Calculations on the (001) surface of strontianite (SrCO3) [Pnma] (8.5 Å film) with PBE+D3 yield an ionization energy of 4.05 eV.